Computed values

| formula | case | theory | remark | result |
|---|---|---|---|---|
| α-GeSe | substitutional Hf impurity at the Ge site | DD-RSH-CAM | - | closest hafnium–selenium distance, charge state +2 2.73 Å; Hf displacement from the ideal lattice site, charge state +2 0.68 Å; closest hafnium–selenium distance, charge state +1 2.67 Å; Hf displacement from the ideal lattice site, charge state +1 0.49 Å; closest hafnium–selenium distance, charge state 0 2.66 Å; Hf displacement from the ideal lattice site, charge state 0 0.48 Å |
| zinc-blende ZnSe | substitutional Hf impurity at the Zn site | r2SCAN meta-GGA | - | closest hafnium–selenium distance, charge state +1 2.55 Å; Hf displacement from the ideal lattice site, charge state +1 0.07 Å |
| hafnium adatom on a free-standing trigonal-prismatic (2H) MoSe2 monolayer | - | HSE06 hybrid DFT | the same atoms are lower as another defect; such sites, shapes and spins missed their lab check | nearest-neighbor distance of the Hf atom (to Se) in the -1 charge state 2.42 Å; height of hafnium above the surface atomic plane of the 2D layer (charge state -1) 0.84 Å; Bader net charge on hafnium in charge state -1 1.43 e |